{"compound": "orthorhombic calcium scandate (CaSc₂O₄)", "space_group": "No. 63", "system": "In atom occupying a Ca lattice site, 1 in 6", "method": "r2SCAN-L", "remark": "doubtful: it includes the strain energy of another functional's geometry", "substitution energy [eV]": 5.27}
{"compound": "tetragonal TaW₂Mo₃", "space_group": "No. 123", "system": "vanadium atom occupying a Ta lattice site, 1 in 4", "method": "PET-MAD-S 1.6 (machine-learned potential)", "substitution energy [eV]": 0.23}
{"compound": "trigonal molybdenum phosphide (MoP)", "space_group": "No. 156", "system": "Br atom occupying a P lattice site, 1 in 18", "method": "DFT-PBEsol", "substitution energy [eV]": 3.63}
{"compound": "trigonal HfCo₆Ge₄Si₂", "space_group": "No. 149", "system": "Pb atom occupying a Ge lattice site (site 1 of 3), 1 in 12", "method": "OFR2", "remark": "doubtful: it includes the strain energy of another functional's geometry", "substitution energy [eV]": 2.81}
{"compound": "SrPdPt2O6", "space_group": "Cmmm", "system": "Ni substituting for Pd, 1 in 4", "method": "DFT-PBEsol", "substitution energy [eV]": -0.23}
{"compound": "cubic Co₃GaC", "space_group": "No. 221", "system": "Si atom occupying a Ga lattice site, 1 in 7", "method": "DFT-r2SCAN", "substitution energy [eV]": 0.01}
{"compound": "tetragonal Zr₂Pd₉Cu", "space_group": "No. 123", "system": "Ti atom occupying a Zr lattice site, 1 in 4", "method": "DFT-HSE06", "substitution energy [eV]": 0.98}
{"compound": "tetragonal BaSn₂Ge₂", "space_group": "No. 139", "system": "Cs atom occupying a Ba lattice site, 1 in 5", "method": "DFT-r2SCAN", "substitution energy [eV]": 1.20}
{"compound": "trigonal Ta₆CoSn₂", "space_group": "No. 157", "system": "Bi atom occupying a Sn lattice site, 1 in 6", "method": "DFT-PBEsol", "substitution energy [eV]": 1.21}
{"compound": "orthorhombic HfTiTe₄", "space_group": "No. 74", "system": "Nb atom occupying a Hf lattice site, 1 in 4", "method": "DFT-r2SCAN", "substitution energy [eV]": 1.70}
{"compound": "monoclinic LaPd₄Zn₈", "space_group": "No. 12", "system": "Ni atom occupying a Zn lattice site (14-fold site), 1 in 16", "method": "DFT-HSE06", "substitution energy [eV]": 0.39}
{"compound": "ZrTaSe4", "space_group": "P-3m1", "system": "S substituting for Se (next to 3 Ta), 1 in 16", "method": "optB88-vdW", "remark": "doubtful: it includes the strain energy of another functional's geometry", "substitution energy [eV]": -0.59}